First-principles data

rSCAN gives Sr2MoWO8 (I-4m2) (remark: doubtful: it includes the strain energy of another functional's geometry) a mixing energy relative to SrWO4 and SrMoO4 in the I41/amd structure of 0.055 meV atom⁻¹.